Within Stillinger-Weber (force field), an isolated sheet of Mo3Se5S is found to have an average in-plane Young's modulus of the sheet of 100.8 N/m.
WMnCo2P2 [Pmn21, orthorhombic] was studied in SevenNet-l3i5 (machine-learned potential), where its incompressibility equals 227 GPa.
The (100) surface plane of TiW2 [Fmmm, orthorhombic] (6.3 Å film) was studied in DFT (PBEsol), where its mean nearest-neighbour distance equals 2.599 Å, its film thickness t from the outermost nuclear positions equals 4.811 Å and its shortest interatomic distance equals 2.574 Å.
Within DFT (PBE), the (001) surface of alpha-cristobalite SiO2 [P41212] (5.3 Å film) is found to have a computed VBM–CBM gap of 3.32 eV. Measurements on bulk SiO2 (phase not stated) find a band gap of 9.0 eV (indirect).
A V_Se^× center in NbWS2Se2 [P-6m2, hexagonal] (24-atom cell) was studied in GFN1-xTB (tight binding), where its near-Fermi-level density of states (DOS, window half-width ≈ 0.4 eV) equals 0.474 states/eV per atom.
The (010) surface plane of TiCoNi2Al2 [Amm2, orthorhombic] (4.1 Å film) was studied in DFT (PBEsol), where its near-Fermi-level density of states (DOS, window half-width ≈ 0.2 eV) equals 0.771 states/eV per atom.
A V_Mo^× center in TaMoN2 [P-6m2, hexagonal] (36-atom cell, from the pure elements) was studied in DFT (PBEsol), where its formation energy equals -0.58 eV.
The (100) surface plane of FeCl2 (ferrous chloride) [P42/mnm, tetragonal] (5.9 Å film) was studied in DFT-LDA (remark: not the ground state), where its surface formation energy equals 0.34 J/m².
Within MACE-MPA-0 (machine-learned potential), CdHgSTe [R3m, rhombohedral] is found to have an incompressibility of 38 GPa.
Within DFT-LDA, the (001) surface plane of Co2GaAs [P21, monoclinic] (9.4 Å film) (remark: doubtful: it includes the strain energy of another functional's geometry) is found to have a surface formation energy of 1.55 J/m².
Within DFT (PBEsol), TiGeSi [C2/c, monoclinic] is found to have a shortest interatomic distance of 2.556 Å.
Within RPBE, the (001) surface plane of ReSTe [F-43m, cubic] (5.1 Å film) is found to have a work function of 4.66 eV.
Within r2SCAN meta-GGA, FeTeSe [Pmn21, orthorhombic] is found to have a mean atomic volume of 18.8 Å^3/atom.
The (010) surface plane of CsRbAu2Se2 [Amm2, orthorhombic] (7.2 Å film) was studied in DFT (PBE), where its E_vac − E_VBM equals 4.25 eV.
Sr4Hf3ZrO12 [P4/m, tetragonal] was studied in DFT (PBE) (remark: doubtful), where its harmonic average of the effective mass of holes over crystal directions equals 2.507 m0.
Within DFT (PBE), the (110) surface plane of chalcopyrite cadmium germanium arsenide (4.2 Å film) (remark: doubtful: it includes the strain energy of another functional's geometry) is found to have a surface formation energy of 0.41 J/m².
Within r2SCAN+rVV10, a V_Se^× center (site 4 of 4) in NbW3Se8 [Pmm2, orthorhombic] (24-atom cell) (remark: doubtful: the average over energy may be far from the value at the Fermi level itself, and can even change the other way) is found to have a near-Fermi-level density of states (DOS, window half-width ≈ 0.4 eV) of 0.156 states/eV per atom.
Within r2SCAN meta-GGA, a Hg_In center in InAl2N3 [Cmc21, orthorhombic] (1 in 6) is found to have a net spin magnetic moment per cell of 1 Bohr magnetons and a maximum site-projected spin moment of 0.403 Bohr magnetons.
Within DFT (PBEsol), the (100) surface plane of CoNiSi4 [C2/m, monoclinic] (6.2 Å film) is found to have a surface formation energy of 1.49 J/m².
The (110) surface plane of InP (indium phosphide) (12.5 Å film) was studied in DFT-LDA, where its computed lowest direct bandgap equals 0.955 eV. As measured, bulk InP (F-43m) has a band gap of 1.42 eV.
The (10-10) surface plane of Hf2ZrCN2 [P-3m1, trigonal] (8.4 Å film) was studied in optB88-vdW, where its near-Fermi-level density of states (DOS, window half-width ≈ 0.2 eV) equals 0.327 states/eV per atom.
Within DFT (PBE), Na3CuO2 [R-3c, rhombohedral] is found to have an E_form of -1.08 eV/atom.
Pt2Al9 [P21/c] was studied in DFT (PBEsol), where its E_form equals -0.48 eV/atom.
The (010) surface plane of FeTeS [Pmn21, orthorhombic] (14.6 Å film) was studied in DFT (PBEsol) (remark: doubtful: it includes the strain energy of another functional's geometry), where its surface formation energy equals 1.66 J/m².
Ni2PtPd3Si3 [Amm2, orthorhombic] was studied in r2SCAN meta-GGA, where its mean atomic volume equals 13.4 Å^3/atom.
A H_i^× center in GeSi2 [C2/m, monoclinic] (36-atom cell, Si-rich) was studied in r2SCAN meta-GGA (remark: doubtful: it includes the strain energy of another functional's geometry), where its formation energy equals 1.65 eV.
Ge substituting for Al (site 2 of 4) in Al4Te2SeS [P3m1] (1 in 16) was studied in PBE+D3(BJ) (remark: doubtful), where its net spin magnetic moment per cell equals 0.333 Bohr magnetons and its maximum site-projected spin moment equals 0.055 Bohr magnetons.
Within DFT (PBEsol), the (0001) surface of hcp Co [P63/mmc] (10.1 Å film) (remark: doubtful: it includes the strain energy of another functional's geometry) is found to have a surface formation energy of 2.54 J/m². As measured, Co (β (HCP), P63/mmc) has a mean surface energy of 2.1 J/m².
Within DFT (PBE), Hf2Al [I4/mcm, tetragonal] is found to have a near-Fermi-level density of states (DOS, window half-width ≈ 0.4 eV) of 0.957 states/eV per atom.
Within r2SCAN+D3(BJ), GaAl3Sb2As2 [Amm2, orthorhombic] is found to have a harmonic average of the effective mass of holes over crystal directions of 0.184 m0.
Within DFT (PBE), the (11-20) surface plane of AgCrTe2 [R3m, rhombohedral] (8.2 Å film) is found to have a maximum site-projected spin moment of 3.109 Bohr magnetons.
Sc2InN3 [P21/m, monoclinic] was studied in DFT (PBEsol), where its a-axis lattice constant equals 5.518 Å, its cell length b equals 3.216 Å, its unit cell dimension c equals 7.842 Å, its theoretical density equals 5.890 g/cm³, its mean nearest-neighbour distance equals 2.222 Å and its angle β between the conventional lattice vectors a and c equals 90.50 degrees.